Computed values

compound & case & method & remark & log10 of the reaction efficiency k/k$_{coll}$ at 100 °C in the high-pressure limit & log10 of the reaction efficiency k/k$_{coll}$ at 200 °C in the high-pressure limit & log10 of the reaction efficiency k/k$_{coll}$ at 300 °C in the high-pressure limit & log10 of the reaction efficiency k/k$_{coll}$ at 400 °C in the high-pressure limit \\
\hline
gas-phase oxidative addition Ru(C2H5)Cp(CO) + PH3 → RuH(C2H5)(PH2)Cp(CO) & - & transition-state theory with Eckart tunneling on ωB97M-V//ωB97X-D3(BJ) & this method missed its lab check on rates; overstated, as the saddle lies below the reactants; may be far slower at low pressure & -5.4 & -5.2 & -5.0 & -4.9 \\
the gas-phase abstraction Cu(P(CH3)3)(acac) + H → Cu(CH3C(O)CHC(CH2)O)(P(CH3)3) + H2 & acac: acetylacetonate & transition-state theory with Eckart tunneling on ωB97M-V//ωB97X-D3(BJ) & not checked against measurements & -5.9 & -5.2 & -4.7 & -4.3 \\
homogeneous gas reaction OsO$_4$ + GeH$_4$ → OsO$_2$(GeH$_3$O)(OH) (addition route) & - & transition-state theory with Eckart tunneling on ωB97M-V//ωB97X-D3(BJ) & not checked against measurements; may be far slower at low pressure & -12.6 & -10.6 & -9.3 & -8.3 \\
homogeneous gas reaction OsO$_4$ + HF → OsO$_3$(OH)F (addition route) & - & transition-state theory with Eckart tunneling on ωB97M-V//ωB97X-D3(BJ) & not checked against measurements; may be far slower at low pressure & -15.4 & -12.9 & -11.3 & -10.1 \\
gas-phase ligand exchange between Rh(C$_2$H$_5$)$_2$Cl and Zn(C$_2$H$_5$)$_2$ to form Rh(C$_2$H$_5$)$_3$ and Zn(C$_2$H$_5$)Cl & - & transition-state theory with Eckart tunneling on ωB97M-V//ωB97X-D3(BJ) & not checked against measurements; overstated, as the saddle lies below the reactants & -0.1 & -1.1 & -2.2 & -3.0 \\
protonolysis reaction Mo(OH)Cl$_4$(g) + H$_2$O(g) → Mo(OH)$_2$Cl$_3$(g) + HCl(g) & - & transition-state theory with Eckart tunneling on ωB97M-V//ωB97X-D3(BJ) & this method missed its lab check on rates & -5.8 & -5.6 & -5.5 & -5.3 \\
gas-phase ligand exchange between SiH$_2$Br$_2$ and AlH$_3$ to form SiH$_3$Br and AlH$_2$Br & - & transition-state theory with Eckart tunneling on ωB97M-V//ωB97X-D3(BJ) & not checked against measurements; overstated, as the saddle lies below the reactants & -4.7 & -4.6 & -4.5 & -4.4 \\
gas-phase insertion WH2Cp2 + SiF2 → WH(SiHF2)Cp2 & - & transition-state theory with Eckart tunneling on ωB97M-V//ωB97X-D3(BJ) & this method missed its lab check on rates; may be far slower at low pressure & -20.8 & -17.6 & -15.5 & -14.0 \\
protonolysis reaction MoCl$_4$(g) + H$_2$O$_2$(g) → Mo(OOH)Cl$_3$(g) + HCl(g) & - & transition-state theory with Eckart tunneling on ωB97M-V//ωB97X-D3(BJ) & this method missed its lab check on rates & -5.6 & -5.4 & -5.3 & -5.1 \\
gas-phase ligand exchange between NbI$_5$ and BCl$_3$ to form NbClI$_4$ and BCl$_2$I & - & transition-state theory with Eckart tunneling on ωB97M-V//ωB97X-D3(BJ) & not checked against measurements & -8.6 & -8.0 & -7.5 & -7.2 \\
the gas-phase reaction Hf(MeCp)2(CH3)2 + cyclo[NHSiH2NHSiH2] → Hf(NHSiH2NHSiH2(cyclo[C(CH3)CHCHCHCH]))(MeCp)(CH3)2 & second reactant: a molecular model of a silazane ring of two Si; surface modeled: silicon nitride & transition-state theory with Eckart tunneling on ωB97M-V//ωB97X-D3(BJ) & not checked against measurements; a structure keeps a stray imaginary mode; a lower saddle may exist & -25.1 & -21.3 & -18.8 & -17.0 \\
the gas-phase protolysis HfCl4 + HN(CH3)2 → Hf(N(CH3)2)Cl3 + HCl & - & transition-state theory with Eckart tunneling on ωB97M-V//ωB97X-D3(BJ) & this method missed its lab check on rates & -12.3 & -10.6 & -9.5 & -8.7 \\
gas-phase silylation Co(Me-amd)2 + SiH4 → Co(Me-amd)(SiH3) + HMe-amd & HMe-amd: N,N'-dimethylacetamidine, Me-amd: N,N'-dimethylacetamidinate & transition-state theory with Eckart tunneling on ωB97M-V//ωB97X-D3(BJ) & not checked against measurements & -16.3 & -13.5 & -11.7 & -10.3 \\
gas-phase protolysis Ti(N(CH3)2)2Cl2 + HCOOH → Ti(N(CH3)2)2(HCOO)Cl + HCl & - & transition-state theory with Eckart tunneling on ωB97M-V//ωB97X-D3(BJ) & this method missed its lab check on rates; a lower saddle may exist & -6.8 & -6.6 & -6.5 & -6.4 \\
the gas-phase protolysis Ta(CH3)3ClI + HI → Ta(CH3)3I2 + HCl & - & transition-state theory with Eckart tunneling on ωB97M-V//ωB97X-D3(BJ) & this method missed its lab check on rates & -13.9 & -11.9 & -10.6 & -9.6 \\
the gas-phase addition Mo((CH3)3CN)2(N(CH3)2)2 + SiH4 → MoH(SiH3NC(CH3)3)((CH3)3CN)(N(CH3)2)2 & - & transition-state theory with Eckart tunneling on ωB97M-V//ωB97X-D3(BJ) & not checked against measurements; part of the path wasn't followed, so the barrier may be higher; may be far slower at low pressure & -17.3 & -14.9 & -13.3 & -12.2 \\